Computed values

According to r2SCAN meta-GGA, SrSnO2 [Pbca] has a magnetic moment per atom of 0.0 μ_B/atom. According to r²SCAN+U+rVV10, AgFeO₄Se [P-1, #2] has a ΔHf of -1.0 eV per atom. At the r2SCAN meta-GGA level, MnBaSbSe₄ [Pccm, #49] shows a ΔHf of -1.1 eV per atom. At the r²SCAN+rVV10 level, ordered Hg₀.₅Cd₀.₅Te [R3m, #160] shows a magnetic moment per atom of 0.0 μ_B/atom. At the r²SCAN+U level, BiMnO₃ (bismuth manganese oxide) [R3, #146] shows a ΔHf of -1.7 eV per atom. At the r2SCAN meta-GGA level, Au₂ScRuO₆ (gold scandium ruthenium oxide) [Imma, #74] (remark: the magnetic order is undecided) shows a maximum local magnetic moment of 1.04 μ_B, a net magnetization of 0.00 T, an absolute spin polarisation at the Fermi level of 0.00 % and an E(lowest non-FM order) − E(FM) of -2 meV per magnetic atom. At the r²SCAN+rVV10 level, TaVSbTe6 [P3] (remark: the magnetic order is undecided) shows a magnetic moment per atom of 0.1 μ_B/atom. According to G0W0 with the Bethe-Salpeter equation (from r²SCAN), MoAlO₄F [C2/c, #15] (remark: estimated for the indirect exciton, with the direct one at 4.55 eV) has a theoretical G0W0+BSE optical gap of 4.43 eV. At the r²SCAN+U level, Ba₂ZrMoO₆ (barium zirconium molybdenum oxide) [Cm, #8] shows a magnetic moment per atom of 0.0 μ_B/atom. According to r2SCAN meta-GGA, K₃CS₃Cl [R-3c, #167] has an atomic volume of 28 Å3/atom. At the r2SCAN meta-GGA level, Ta2FeAl3 [P63/mmc] shows a theoretical band gap Eg of 0.0 eV. According to r²SCAN+rVV10, Rb₃SeS₂ [P-62m, #189] has an atomic volume of 35 Å3/atom. According to r2SCAN meta-GGA, intermetallic Li₂BaSn [Pmmn, #59] has a ΔHf of -0.6 eV per atom. At the r²SCAN+rVV10 level, Ga₂GeTe₄ [P1, #1] shows a calculated density of 5.70 g cm⁻³, an energy above the convex hull of competing phases of 15 meV atom⁻¹ and a cohesive energy (E_coh) of 3.16 eV per atom. At the r²SCAN+U+rVV10 level, CuNbO₃ (copper niobium oxide) [R3c, #161] shows a ΔHf of -2.2 eV per atom. According to r²SCAN+rVV10, ordered Hg₀.₅Cd₀.₅Ge₀.₅Si₀.₅P₂(100) [I-4, #82] has a surface energy σ of 1.0 J/m².